| compound | symmetry | functional | vibrational free energy at 50 K [meV atom⁻¹] | vibrational free energy at 100 K [meV atom⁻¹] | vibrational free energy at 200 K [meV atom⁻¹] | vibrational free energy at 298 K [meV atom⁻¹] | vibrational free energy at 600 K [meV atom⁻¹] | vibrational free energy at 1000 K [meV atom⁻¹] |
|---|---|---|---|---|---|---|---|---|
| CuCdCl$_4$·4H$_2$O | P-1 | r2SCAN+rVV10 | 164 | 162 | 151 | 133 | 50 | -104 |
| SrCuScTe$_2$Se | Cmcm | r2SCAN+rVV10 | 22 | 16 | -9 | -46 | -202 | -470 |
| Cd2Ge2As3P | C2 | r2SCAN+rVV10 | 32 | 27 | 6 | -25 | -164 | -407 |
| SrScIrO$_6$ | P312 | r²SCAN | 63 | 60 | 50 | 31 | -63 | -242 |
| Y$_3$RuO$_7$ | Amm2 | r²SCAN | 62 | 61 | 51 | 34 | -56 | -230 |
| YScSe$_3$ | R3 | r2SCAN+rVV10 | 27 | 23 | 2 | -30 | -171 | -418 |
| BaBiRuO6 | P312 | r²SCAN | 60 | 57 | 45 | 25 | -74 | -261 |
| BaAu | Pnma | r²SCAN | 9 | -3 | -44 | -97 | -304 | -639 |
| ordered Fe$_3$Ge$_{0.5}$Si$_{0.5}$ | P4/mmm | r²SCAN | 39 | 37 | 23 | -1 | -116 | -328 |
| SrPdAsO6 | P312 | r²SCAN | 69 | 67 | 58 | 42 | -43 | -211 |
| In3GaSb4 | P-43m | r2SCAN+rVV10 | 22 | 15 | -12 | -51 | -213 | -488 |
| LaAl$_3$(BO$_3$)$_4$ | R32 | r²SCAN | 107 | 106 | 102 | 92 | 33 | -93 |
| Zr$_2$Co$_2$In | P4/mbm | r²SCAN | 29 | 25 | 6 | -24 | -160 | -401 |
| Y2Zr2N3 | C2/m | r²SCAN | 54 | 53 | 43 | 25 | -70 | -253 |
| A15 Nb$_3$Bi | - | r²SCAN | 29 | 25 | 6 | -24 | -160 | -400 |
| Y4OsBr4 | C2/c | r2SCAN+rVV10 | 23 | 17 | -7 | -42 | -196 | -459 |
| manganese thiophosphate (MnPS$_3$) | R-3 | r2SCAN+rVV10 | 48 | 45 | 31 | 8 | -102 | -305 |
| D022 Pd$_3$In | - | r²SCAN | 23 | 18 | -5 | -40 | -192 | -452 |
| ThCr2Si2-type ScCo$_2$Si$_2$ | - | r²SCAN | 53 | 51 | 42 | 24 | -70 | -253 |
| ZnMn$_3$Cr$_8$S$_{16}$ | R3m | r²SCAN | 46 | 44 | 33 | 12 | -92 | -289 |
| LuCuS$_2$ | Pnma | r²SCAN | 32 | 28 | 8 | -23 | -159 | -398 |
| Nd2CoPtO6 | P21/c | r2SCAN+U | 59 | 57 | 47 | 28 | -66 | -246 |
| thallium tetrachloroaurate (TlAuCl$_4$) | C2/c | r2SCAN+rVV10 | 25 | 17 | -11 | -51 | -214 | -490 |
| lithium vanadium diphosphate (LiVP$_2$O$_7$) | P2$_1$ | r2SCAN+U | 96 | 95 | 89 | 77 | 10 | -129 |